Computed values

The (001) facet of CuNiV$_2$Si$_2$ (Pmn2$_1$) was studied in r2SCAN, where its surface formation energy equals 2.28 J/m2.

Within PBEsol, the (111) facet of Cd$_3$Pr (Fm$\bar{3}$m) is found to have a surface formation energy of 0.99 J/m2.

Within r2SCAN, the (100) facet of dry ice (carbon dioxide) is found to have a surface formation energy of 0.07 J/m2.

Within PBEsol, the (111) facet of TiPd$_3$S$_4$ (Pm$\bar{3}$n) (remark: perhaps lowered by a distortion) is found to have a surface formation energy of 0.16 J/m2.

The (023) surface of Cs2CdGe4 (Fddd) was studied in r2SCAN, where its surface formation energy equals 0.15 J/m2.

The (311) facet of Fe$_2$Mn$_3$SiC (Fd$\bar{3}$m) was studied in r2SCAN, where its surface formation energy equals 2.12 J/m2.

In experiments on SiC (hexagonal, P63mc), the mean surface energy is 3 J/m². Within r2SCAN, the (20$\bar{2}$1) facet of 6H-carborundum (P6$_3$mc) (remark: may be polar) is found to have a surface formation energy of 3.57 J/m2.

Within LDA, the (010) surface of CoRhBi3 (Cmmm) is found to have a surface formation energy of 0.23 J/m2.

Within r²SCAN+rVV10, the (100) surface of BNO4 (P21/c) (remark: perhaps lowered by a distortion) is found to have a surface formation energy of 0.11 J/m2.

The (0001) surface of Rb2HgP (R-3m) was studied in r²SCAN+rVV10, where its surface formation energy equals 0.28 J/m2.

The (110) facet of aluminium monoxycarbide (Pna2$_1$) was studied in r2SCAN (remark: may be polar), where its surface formation energy equals 1.94 J/m2.

The (110) facet of Sc$_4$MgPbK$_6$S$_{12}$ (P2/m) was studied in r2SCAN, where its surface formation energy equals 0.37 J/m2.

Within r2SCAN, the (001) facet of AlFeMn (P4/mmm) is found to have a surface formation energy of 1.69 J/m2.

Within r²SCAN+rVV10, the (100) facet of SiNBr (P2$_1$/c) is found to have a surface formation energy of 0.12 J/m2.

Within r2SCAN, the (01$\bar{1}$6) facet of GdPr$_5$O$_8$ (P3m1) is found to have a surface formation energy of 0.92 J/m2.

Within r2SCAN, the (010) facet of Mn$_4$CsAsS$_3$ (Cmcm) is found to have a surface formation energy of 0.21 J/m2.

Within r2SCAN, the (111) facet of AlRh$_2$Li (Fm$\bar{3}$m) is found to have a surface formation energy of 2.00 J/m2.

The (112) facet of Zn$_2$GeS$_4$ (I$\bar{4}$) was studied in r2SCAN, where its surface formation energy equals 0.57 J/m2.

Within r2SCAN, the (001) facet of CuPtNi$_4$ (Amm2) is found to have a surface formation energy of 2.17 J/m2.

Within r2SCAN, the (321) facet of Fe$_3$MnV$_4$ (Im$\bar{3}$m) is found to have a surface formation energy of 2.62 J/m2.

The (110) surface of K5TbCu8F32 (P422) was studied in r2SCAN (remark: may be polar), where its surface formation energy equals 0.27 J/m2.

The (141) facet of Bi$_2$GaLi$_3$ (Ibam) was studied in r²SCAN+rVV10, where its surface formation energy equals 0.45 J/m2.

Within r2SCAN, the (001) facet of Fe$_5$NiB$_{16}$N$_{16}$S$_6$ (C2) is found to have a surface formation energy of 0.06 J/m2.

The (110) facet of tetragonal pentamolybdenum trisilicide was studied in r2SCAN, where its surface formation energy equals 2.47 J/m2.